DFT results

With r2SCAN meta-GGA, we obtain for Ba₂(CN₂)F₂ (#164) (remark: elastically unstable) a density of 4.15 g/cm³.